Simulation summary

CaRhN (space group P42/mmc, no. 131), neutral C interstitial (C_i), 24-atom host supercell | DFT (PBEsol) | electronic density of states near the Fermi level (within about 0.4 eV) 0.414 states/eV per atom